Task: estimate the DFT-PBEsol result for the (110) face of Y2IrIn (space group P4/mmm) (7.3 Å slab).
Answer: E_vac − E_F 3.61 eV

Task: estimate the optB88-vdW result for the (001) face of BaWN3 (space group C2/m) (12.4 Å slab).
Answer: calculated smallest valence-to-conduction band gap at the same k-point 1.299 eV

Task: estimate the DFT-r2SCAN result for Fe2NiAs (space group I4/mmm).
Answer: density of states within about 0.2 eV of the Fermi energy 0.362 states/eV per atom, avg. Fermi velocity v_F 4.872 10⁵ m/s, spin polarisation near the Fermi level -8.34 % and largest atomic spin magnetic moment 2.890 μ_B

Q: What does DFT-r2SCAN give for WAl5 (space group P6_322)?
A: The a is 4.869 Å and the unit-cell parameter c is 8.832 Å.

Task: estimate the DFT-r2SCAN result for an As substitutional on S (site 3 of 4) in a sheet of Sn3GeS4Se4 (1 out of 12).
Answer: a 3.677 Å, cell length b 12.85 Å, thickness excluding van der Waals radii 3.351 Å, mean distance between the dopant and its 3 nearest neighbours 2.687 Å and ΔA_atom/A_atom -0.083 %

Task: estimate the PET-OMat-S (machine-learned potential) result for the (311) surface of Cu3Ge (space group Pm-3m) (11.0 Å film).
Answer: surface energy per unit area 1.13 J/m2

Q: What does MS0 give for a neutral Ti-site vacancy in Ti6PtAu (space group Pm-3) (pure-element reservoirs, 32-atom supercell) (remark: doubtful: it includes the strain energy of another functional's geometry)?
A: The formation energy E_f is 2.64 eV.

Q: What does DFT-HSE06 give for the (110) face of HfZr4C4N (space group I4/mmm) (4.6 Å slab) (remark: doubtful: it includes the strain energy of another functional's geometry)?
A: The surface energy per unit area is 1.80 J/m2.

Task: estimate the DFT-r2SCAN result for a Mg substitutional on Sn in Cu4SnSb (space group F-43m) (1 out of 4).
Answer: density of states within about 0.4 eV of the Fermi energy 0.314 states/eV per atom

Q: What does LAK give for a neutral Cd antisite on the Li site in Li2CdGe (space group Fm-3m) (pure-element reservoirs, 32-atom supercell) (remark: doubtful: it includes the strain energy of another functional's geometry)?
A: The formation energy E_f is 1.08 eV.

Task: estimate the DFT-HSE06 result for CoTeO3 (space group Pnma) (remark: not the ground state).
Answer: calculated band gap 3.67 eV

Task: estimate the DFT-HSE06 result for the (11-20) face of Ca4Ag2ZnGa (space group R-3m) (12.8 Å slab) (remark: doubtful: it includes the strain energy of another functional's geometry).
Answer: surface energy per unit area 0.67 J/m2